RhAg₄ (I4/m), uniaxial strain ε = -2.4% along [001]
functional: PBEsol
remark: without LO-TO splitting
maximum zone-center phonon frequency (no LO-TO splitting): 181 1/cm